Calculated properties

When Ru randomly substituted for Rh in rhodium aluminide in Pm-3m (6.1 defects per 100 lattice sites, i.e. 12% of the Rh sublattice) is calculated with r²SCAN on PBEsol geometries, the Fermi-level DOS per atom is 0.14 states/(eV atom).
When N atoms dispersed at random in the lattice interstices of titanium disilicide in Fddd (6.2 for every 100 atomic sites of the perfect crystal) is calculated with r²SCAN on PBEsol geometries, the Fermi-level DOS per atom is 0.35 states/(eV atom).
We ran DFT-PBEsol on disorder due to antisite defects in copper dialuminide in I4/mcm (long-range order parameter S = -0.01, with 1 fully ordered and 0 fully disordered) (remark: the lattice partly rebuilt itself on relaxing; a cell changed shape, which a film might not allow) and found that its Fermi-level DOS per atom is 0.33 states/(eV atom) and its per-atom energy increase over the pristine crystal is 0.131 eV per atom.
We ran r²SCAN on PBEsol geometries on P randomly substituted for Si in moly disilicide in I4/mmm (3.2 defects per 100 lattice sites, i.e. 5% of the Si sublattice) and found that its Fermi-level DOS per atom is 0.11 states/(eV atom).
We ran PBEsol on rescaled r²SCAN geometries on a freestanding 4.04 nm (110) film of wolfram in Im-3m (18-atomic-layer-thick film) and found that its Fermi-level DOS per atom is 0.510 states/(eV atom).
We ran LDA on PBEsol geometries on P randomly substituted for Si in nickel monosilicide in Pnma (6.2 defects per 100 lattice sites, i.e. 12% of the Si sublattice) and found that its Fermi-level DOS per atom is 0.32 states/(eV atom).
We ran DFT-r2SCAN on a freestanding [100]-oriented nanowire, 1.51 nm in diameter, of aluminium in Fm-3m (45 atoms per period) and found that its Fermi-level DOS per atom is 0.366 states/(eV atom).
We ran PBEsol on rescaled r²SCAN geometries on a freestanding 0.67 nm (100) film of trimolybdenum silicide in Pm-3n (5 atomic planes, Mo/Si termination top and bottom) and found that its Fermi-level DOS per atom is 0.911 states/(eV atom).
When O randomly substituted for N in titanium(III) nitride in Fm-3m (5.8 defects per 100 lattice sites, i.e. 12% of the N sublattice) is calculated with LDA on PBEsol geometries, the Fermi-level DOS per atom is 0.40 states/(eV atom).
When disorder due to antisite defects in NiAl3 in Pnma (long-range order parameter S = 0.75, with 1 fully ordered and 0 fully disordered) is calculated with r²SCAN on PBEsol geometries, the Fermi-level DOS per atom is 0.31 states/(eV atom) and the per-atom energy increase over the pristine crystal is 0.117 eV per atom.
When randomly placed Ru atoms on Al sites in RuAl in Pm-3m (6.1 per 100 lattice sites, or 12% of the Al sites) is calculated with DFT-PBEsol (remark: run without spin, though such a defect may be magnetic), the Fermi-level DOS per atom is 0.91 states/(eV atom).
We ran RPBE on rescaled r²SCAN geometries on a freestanding 0.66 nm (111) film of zirconium(III) nitride in Fm-3m (atomic layers: 5, termination: Zr on both faces) and found that its Fermi-level DOS per atom is 0.732 states/(eV atom).